crystal & space group & functional & result \\
\hline
MgCdSnGeO6 & R3 & DFT-PBEsol & formation energy from the elements -1.83 eV atom⁻¹ \\
InAlO$_3$ & No. 8 & SevenNet-0 (machine-learned potential) & bulk elastic modulus 96 GPa \\